{"compound": "MoAs", "space_group": "I41md, no. 109", "system": "on the lattice of TaAs", "method": "DFT (PBEsol)", "density of states within about 0.2 eV of the Fermi energy [states/eV per atom]": 0.775, "mean Fermi velocity ⟨vF⟩ [10⁵ m/s]": 3.229}
{"compound": "NiHfSi4", "space_group": "R-3m, no. 166", "method": "DFT (PBEsol)", "density of states within about 0.2 eV of the Fermi energy [states/eV per atom]": 0.324}
{"compound": "Ti4TeSe3", "space_group": "P-6m2, no. 187", "method": "PBE+U", "density of states within about 0.2 eV of the Fermi energy [states/eV per atom]": 0.607}
{"compound": "AgMo", "space_group": "Cmmm, no. 65", "method": "DFT (PBEsol)", "density of states within about 0.2 eV of the Fermi energy [states/eV per atom]": 0.673, "mean Fermi velocity ⟨vF⟩ [10⁵ m/s]": 5.645}
{"compound": "InCu2Sb", "space_group": "Pmma, no. 51", "method": "DFT (PBE)", "density of states within about 0.2 eV of the Fermi energy [states/eV per atom]": 0.359}
{"compound": "Ru5Nb4Ti", "space_group": "P4/mmm, no. 123", "system": "+1.8% shear strain between [001] and [100]", "method": "DFT (PBEsol)", "density of states within about 0.2 eV of the Fermi energy [states/eV per atom]": 1.005, "strain energy Es [meV atom⁻¹]": 0.967, "shear component of the stress tensor [GPa]": 1.139}
{"compound": "ZnCu6Mg", "space_group": "P4/mmm, no. 123", "method": "DFT (PBEsol)", "density of states within about 0.2 eV of the Fermi energy [states/eV per atom]": 0.288}
{"compound": "FeRu", "space_group": "Cm, no. 8", "system": "-0.5% biaxial strain in the (001) plane", "method": "DFT (PBEsol)", "remark": "doubtful", "density of states within about 0.2 eV of the Fermi energy [states/eV per atom]": 1.418, "strain energy Es [meV atom⁻¹]": 1.068, "direction-averaged in-plane stress σip (positive for tension) [GPa]": -2.906}